DFT results

Within transition-state theory on rev-vdW-DF2//r2SCAN+rVV10, the reaction SiH3CH3(g) → SiH2CH3* + H* (dissociative adsorption) at facing atoms of two dimer rows (bare Si and bare Si) on clean silicon (001) surface with a 2×1 reconstruction (2.36 nm² cell) (remark: r2SCAN+rVV10 missed its lab check on barriers; a lower path may exist; a state with two lone dangling bonds may have a lower, spin-polarized form) is found to have a log10 r (r in s⁻¹ per free site), from the gas phase at 1 Torr and 400 °C of 4.7, a log10 r (r in s⁻¹ per free site), from the gas phase at 1 Torr and 600 °C of 4.0, a log10 r (r in s⁻¹ per free site), from the gas phase at 1 Torr and 800 °C of 3.6, a log10 r (r in s⁻¹ per free site), from the gas phase at 1 Torr and 1000 °C of 3.4, a base-10 logarithm of the rate constant (s⁻¹) at 400 °C, with the adsorbed state as the initial state of 11.7 and a base-10 logarithm of the rate constant (s⁻¹) at 600 °C, with the adsorbed state as the initial state of 11.8. B2H6 adsorbed on bare Si0.5Ge0.5(100), with buckled dimers (p(2×2)) (1.22 nm² cell) was studied in transition-state theory on optB88-vdW//r2SCAN+rVV10 (remark: not checked against measurements; one random arrangement of the alloy), where its Arrhenius desorption activation energy of the intact molecule at 250 °C equals 0.33 eV, its log10(k_des/s⁻¹) for molecular desorption at 150 °C equals 11.4, its log10(k_des/s⁻¹) for molecular desorption at 250 °C equals 12.2, its log10(k_des/s⁻¹) for molecular desorption at 350 °C equals 12.7 and its log10(k_des/s⁻¹) for molecular desorption at 450 °C equals 13.0. Within ωB97M(2)//PBE0-D3(BJ), the gas-phase reaction MoH6 + NH3 → MoH5(NH2) + H2 (remark: not checked against measurements) is found to have an enthalpy of reaction at 298 K of -95.4 kJ/mol. Within LC-ωPBE-D3(BJ)/SMD//B3LYP-D4, the oxidation of the Si–Sn bond in the SiGeSn cluster model Si(OH)3-SnH3 by H2O2 in aqueous solution (3 further explicit waters, etchant at 1 mol/L, an alternative to the lowest path found, multistep oxidation) (remark: this method missed its lab check) is found to have a Gibbs free energy barrier at 25 °C (largest rise from the reactants or any preceding minimum) of 118.2 kJ/mol. Mn at the Σ3 (111)[1-10] symmetric tilt grain boundary in bcc Mo (substituting for Mo, 5.82 solute atoms per nm²) was studied in r2SCAN + Landauer transport (remark: this method missed its lab check on pure metals' clean boundaries; the functionals differ widely on the added resistance; what a magnetic solute adds depends strongly on the functional; the functionals differ on the solute's moment; may not be converged), where its increase in resistance-area product over the clean boundary equals 0.104 fΩ m², its resistance–area product (RA) equals 0.890 fΩ m², its average reflection probability R equals 51.9 % and its G/A (Landauer) equals 0.5827 ×10¹⁵ S/m². the monocation [VCl2(H2O)4]⁺ in water solution (octahedral, triplet) was studied in B3LYP-D4/C-PCM with 12 explicit outer waters, where its V–Cl bond length (avg.) equals 2.431 angstrom, its mean V–O(aqua) distance equals 2.011 angstrom, its n_HB donated to outer-shell waters equals 8 and its no. of H-bonds accepted from outer H₂O equals 5. The etch step (*O)3Si(OH) + HCl(g) + H2O(g) → (*O)3SiCl + H2O(g) + H2O(g) (HCl replacing OH, with H2O as the proton's relay) on amorphous SiO2 with 4.1 OH per nm² (at a site where one Si atom starts bonded to O at 1.59, O at 1.61, O at 1.64, O at 1.65 Å, 1.45 nm² cell) was studied in rev-vdW-DF2//r2SCAN+rVV10 (remark: r2SCAN+rVV10 missed its lab check on barriers; a higher saddle may lie on the way; one patch of a glass that a learned potential made; one site of one small amorphous model; the saddle covers only a later part of the step; the saddle covers only part of the step; the surface is metastable, as it has a lower form), where its reverse barrier from the adsorbed products equals 0.15 eV. Within ωB97M-V/SMD//B3LYP-D4, the aqueous cleavage of the Si-O bond of Si(OSiH3)(OH)F-OSiH3 (a cluster model of SiO2) by HF (3 further explicit waters, etchant at 1 mol/L, associative path) (remark: this method missed its lab check) is found to have an electronic energy of the exit-channel complex relative to the separated-reactant asymptote of -36.1 kJ/mol. Within DFT (PBEsol), random substitution of aluminum by ruthenium in Ru2Al3 [#139] (6.0 per 100 lattice sites, or 10% of the Al sites) is found to have a typical Ru–Ru nearest-neighbor distance of 2.68 angstrom, a typical distance d(Ru–Al) to the closest Al atom of 2.51 angstrom and a typical Al–Al nearest-neighbor distance of 2.71 angstrom. Within r2SCAN meta-GGA, cubic rocksalt (B1) Zn0.67Mg0.33O with 8.33% strontium substitution on the cation sublattice (stress-free, one quasi-random Zn28Mg16Sr4O48 cell) (remark: the same calculation in r2SCAN+rVV10 missed its lab check) is found to have a total energy relative to the wurtzite structure of 82.9 meV per formula unit. Within HISS + transition-state theory with a kT/h prefactor, an O vacancy near the interface of amorphous Al2O3 on amorphous In3GaZn2O8 (1.7 Å into the amorphous In3GaZn2O8 from interface 2, total charge +2, reaction: H in the O vacancy + H on a nearby anion → the vacancy + H2) (remark: one path at one site in one model; may include a change elsewhere in the stack; not checked against measurements) is found to have a log10 of the ZPE-corrected forward rate constant in s⁻¹ at 125 °C of -5.9 and a log10 of the ZPE-corrected forward rate constant in s⁻¹ at 400 °C of 2.0. Within HSE06 on r2SCAN geometries, an O atom (bonded to 2 In and 2 Zn; 3.41 Å from the defect) at an O vacancy (charge 0; the missing O was bonded to 2 In and 2 Zn; nearest metals Zn at 1.7 Å, In at 2.0 Å, In at 2.1 Å, Zn at 2.4 Å and In at 3.2 Å) in amorphous In-Ga-Zn-O (In:Ga:Zn = 1:1:2) (remark: such values missed their lab check; a learned potential made the glass) is found to have a ¹⁷O QCC (C_Q) of -3.61 MHz. the third intermediate in the aqueous cleavage of the Si-N bond of Si(NHSiH3)3-NH2 (a cluster model of silicon nitride) by NH2O⁻ (3 further explicit waters, etchant at 1 mol/L, associative path; at this point: adduct) was studied in ωB97M-V/SMD//B3LYP-D4, where its Wiberg bond order (WBO) of the silicon–nitrogen bond to the leaving group equals 0.35, its intrinsic atomic orbital partial charge on the central silicon atom equals 1.67 e and its IAO-derived partial atomic charge on the N being displaced equals -0.75 e. the gas-phase dissociative ionization e⁻ + GaCl2(OMe) → GaCl2⁺ + OCH3 + 2 e⁻ was studied in CCSD(T)//ωB97X-D3(BJ) (remark: not checked against measurements), where its thermodynamic threshold energy at 0 K equals 11.93 eV. Within HISS, an O vacancy with added 2 H near the interface of nitrided SiO2 on the polar faces of 4H-SiC (0.9 Å into the amorphous SiO2 from interface 1, the Si face, (0001), of 4H-SiC against nitrided SiO2) (remark: one site in one model; not checked against measurements) is found to have a passivation energy gain relative to 2 free H atoms (positive = bound), for charge +2 both with and without the added atoms of 6.66 eV, a passivation energy gain relative to 2 free H atoms (positive = bound), for charge +1 both with and without the added atoms of 5.63 eV, a passivation energy gain relative to 2 free H atoms (positive = bound), for charge 0 both with and without the added atoms of 5.90 eV, a binding energy (positive if bound) relative to 2 free H atoms (Fermi level at the VBM of 4H-SiC) of 6.66 eV, a binding energy (positive if bound) relative to 2 free H atoms (Fermi level at mid-gap of 4H-SiC) of 5.90 eV and a binding energy (positive if bound) relative to 2 free H atoms (Fermi level at the CBM of 4H-SiC) of 5.90 eV. Within r2SCAN meta-GGA, Zr on In's site next to interstitial O in bixbyite In2O3 [Ia-3] (charge +1, C1 symmetry, local vibrational mode: the 2nd highest of 2, an asymmetric Zr-O-In stretch) (remark: its lab check passed, but had no case like this; may lie within the host's longitudinal optical band) is found to have a harmonic ¹⁶O → ¹⁸O isotope shift for the defect O atom of -14.4 cm^-1. Within PBE0-D3(BJ)//ωB97X-D3(BJ), the EI fragmentation Mg(SiH3)Cl + e⁻ → [SiH3]⁺ + MgCl + 2e⁻ (gas phase) (remark: not checked against measurements) is found to have a thermodynamic threshold energy at 0 K of 10.66 eV. Within rev-vdW-DF2, cyclo[C(CH2CH3)CH2CH2CH2CH2] adsorbed on Si-terminated CoSi2(111) is found to have a shortest C-Si distance (adsorbate C, surface Si) of 1.98 angstrom and a longest C-C bond length in the adsorbate of 1.56 angstrom. Within DFT (PBEsol), interstitial Ar in monoclinic ZrO2 [P21/c] (in the lowest form on its migration path) (remark: not checked against measurements) is found to have a defect relaxation volume for q = 0 of 14.0 Å3. Hf(HN(CH3)2)(NH2)Cp adsorbed on Hf/N-terminated HfN(100) was studied in r2SCAN+rVV10//rev-vdW-DF2 (remark: the same calculation in rev-vdW-DF2 missed its lab check; the program warned about an electronic state), where its ΔE_f [Hf(s), CH4(g), NH3(g), H2(g) reference] equals 4.74 eV. Within optB86b-vdW, a stack of MoSe2, WSe2 and WSe2 (bottom to top) in AbA BaB CbC stacking (sites lettered from the bottom, anions in capitals, strained to a common lattice) (remark: not checked against measurements) is found to have a computed E_g of 1.09 eV. Within HSE06-D3(BJ)//r2SCAN+rVV10, the reaction Ge-H* + AlMe3 → Ge-AlMe2* + CH4 (ligand exchange on a hydrogen-ended surface) on H-terminated Ge(100)-(2×1) with one H per dimer atom (1.28 nm² cell) (remark: not checked against measurements) is found to have an E_ads of the unreacted molecule (negative = bound) of -0.71 eV, an energy of the separated products relative to the separated reactants of -1.09 eV, an E_rxn with the gaseous product still adsorbed, relative to the separated reactants of -1.34 eV and a desorption energy of the gaseous product of 0.25 eV. the gas-phase dissociative ionization e⁻ + Ru(allyl)I → RuI⁺ + allyl + 2 e⁻ was studied in CCSD(T)//ωB97X-D3(BJ) (remark: not checked against measurements), where its thermodynamic threshold energy at 0 K equals 11.03 eV. one Pt atom on free-standing monolayer 1T-PtSe2 with one Pt vacancy (where it lands from above, in a periodic sheet of 47 atoms) was studied in HSE06+rVV10 on r2SCAN+rVV10 geometries, where its highest occupied level relative to vacuum on the atom side equals -5.39 eV and its bottom empty electronic level, measured from the vacuum level on the side where the atom sits equals -4.56 eV. Within a collision-limit estimate on ωB97M(2)//PBE0-D3(BJ) with Lindemann falloff, the gas-phase reaction CH3CH(OH)CH2NCH2 → CH3CH(CH2)OH + CH2N (remark: not checked against measurements) is found to have a log10 of the upper limit to the rate constant in s⁻¹ at 300 °C in 100 Pa of N2 of -9.4. Within r2SCAN on HSE06 geometries, O on P's site in zinc-blende InP [F-43m] (charge 0, spin 1/2, about Td symmetry, nucleus: P with 4 In at 2.56 to 2.57 Å, 8.32 Å from the atom with the most spin, mean of 12 alike) is found to have an integrated spin magnetization in the atom's Voronoi volume of 0.007 electrons. Ni(cyclo-C(CHCH3)CHCHCHCH)* → Ni* + cyclo-C(CHCH3)CHCHCHCH* on Ni(111) was studied in harmonic transition-state theory on RPBE//rev-vdW-DF2, where its log10 of the forward rate constant in s⁻¹ at 200 °C equals 8.2, its log10 of the forward rate constant in s⁻¹ at 300 °C equals 8.9, its log10 of the forward rate constant in s⁻¹ at 400 °C equals 9.4 and its log10 of the backward rate constant in site⁻¹ s⁻¹ at 300 °C and unit coverages equals 8.9. An O-on-N antisite defect neighboring H in an interstitial position (O_N–H_i) in sinoite (disilicon dinitride oxide) (charge +1, spin 1/2, about C1 symmetry, nucleus: O with 3 Si at 1.77 to 1.80 Å, part of the defect, 2.9 Å from the atom with the most spin) was studied in r2SCAN on HSE06 geometries (remark: this charge is never the stable one; in a test radical the isotropic part was over 25% off the all-electron value), where its ¹⁷O isotropic hyperfine coupling constant equals 0.07 MHz and its ¹⁷O dipolar hyperfine coupling T (A∥ = a_iso + 2T) equals -0.72 MHz. Ti in an interstitial position (Ti_i) in β-gallia [#12] was studied in HSE06 hybrid DFT (remark: a lower state may be missing; less sure for a partly filled d or f shell; the host's gap may be too narrow; this method missed its lab check), where its (4+/3+) thermodynamic transition level above the valence band edge equals 2.87 eV, its (4+/3+) thermodynamic transition level below the conduction band edge equals 1.35 eV, its (3+/2+) thermodynamic transition level above the valence band edge equals 3.71 eV and its (3+/2+) thermodynamic transition level below the conduction band edge equals 0.51 eV. H migration by the interstitial mechanism in Ru [P63/mmc] (at the highest saddle for diffusion in three dimensions, H next to 3 Ru) was studied in r2SCAN meta-GGA, where its H Bader charge equals -0.22 e and its V_Bader(H) equals 2.4 Å3. Within optB88-vdW//r2SCAN+rVV10, the reaction N-H* + Ru(PhEt)(Et-chd) → N-Ru(Et-chd)(PhEt·H)* (Ru(PhEt)(Et-chd) = (1-ethyl-1,4-cyclohexadiene)(ethylbenzene)ruthenium) at a full inhibitor layer of acetylacetone (enol) (bound by Hacac + NH2* → C5H7O2* + NH3; 3.4 per nm²), less one molecule per cell, on amorphous Si3N4 surface with 4.3 NH2 nm⁻² and 4.3 NH nm⁻² (1.16 nm² cell) (remark: not checked against measurements; its edge-sharing tetrahedra may be unusually reactive; one patch of a glass that a learned potential made; the slab has a lower form) is found to have an E(adsorbed products) − E(separated reactants) of 1.49 eV. gaseous Ga(Me-amd)⁻ (doublet, rearranged, anion of: (N,N'-dimethylacetamidinato)gallium) was studied in ωB97X-D3(BJ) (remark: the ion is at best metastable), where its Hirshfeld charge q(Ga) equals -0.35 e and its Hirshfeld spin population on the Ga atom equals 0.80.